Computed values

- calcite CaCO3 (space group R-3c), Cl substituting for O, 1 in 24: PBEsol total spin moment m$_{s}$ of the cell 1 μB, highest spin magnetic moment among all atomic sites 0.195 μB
- Mg$_{4}$GeSiO$_{8}$ (space group P3m1), neutral missing Mg atom (v$_{Mg}$) (site 2 of 2), periodic cell with 28 atoms: WC total spin moment m$_{s}$ of the cell 2 μB, highest spin magnetic moment among all atomic sites 0.338 μB
- cubic magnesium germanide, neutral missing Mg atom (v$_{Mg}$), periodic cell with 24 atoms: revTPSS (remark: doubtful) total spin moment m$_{s}$ of the cell 0.296 μB, highest spin magnetic moment among all atomic sites 0.025 μB
- MgGe$_{2}$O$_{5}$ (space group Pc), P dopant on an O site (P$_{O}$) (site 2 of 10), 1/20 substitution: PBE total spin moment m$_{s}$ of the cell 1 μB, highest spin magnetic moment among all atomic sites 0.337 μB